DFT results

## isolated Ni(ads) on biaxially strained Ru(0001) (ε = −1.5%, compressive)
r2SCAN+rVV10 results
remark: not checked against measurements
minimum activation energy for surface diffusion by hopping: 0.229 eV

## a single Au adatom on Cu(110) under 1.5% of biaxial compression
DFT-PBEsol results
remark: not checked against measurements
minimum activation energy for surface diffusion by hopping: 0.426 eV
activation energy for surface diffusion by hopping, second-lowest-barrier direction: 1.096 eV
E$_{a}$ for exchange with a surface atom: 0.321 eV

## a single Pb adatom on Au(111)
RPBE results
remark: the same calculation in r2SCAN+rVV10 missed its lab check on barriers
minimum activation energy for surface diffusion by hopping: 0.073 eV

## individual F atom on the (211) surface of Mo
RPBE results
remark: the same calculation in r2SCAN+rVV10 missed its lab check on barriers
minimum activation energy for surface diffusion by hopping: 0.284 eV
activation energy for surface diffusion by hopping, second-lowest-barrier direction: 1.118 eV

## a single Al adatom on bare rutile TiO2(110)
r2SCAN+rVV10 results
remark: this method missed its lab check on barriers; the adatom is metastable, as it's lower once it enters or rearranges the surface; may depend on the cell and k-mesh; depends on the slab's thickness
minimum activation energy for surface diffusion by hopping: 0.728 eV
activation energy for surface diffusion by hopping, second-lowest-barrier direction: 2.158 eV

## individual Si atom on the (100) surface of Ir
DFT-PBEsol results
remark: the same calculation in r2SCAN+rVV10 missed its lab check on barriers
minimum activation energy for surface diffusion by hopping: 1.318 eV
E$_{a}$ for exchange with a surface atom: 1.353 eV

## single Co atom adsorbed on a pseudomorphic Ru bilayer on Rh(111)
r2SCAN+rVV10 results
remark: not checked against measurements; the slab's magnetism may be an artefact; the added element's arrangement is assumed
minimum activation energy for surface diffusion by hopping: 0.202 eV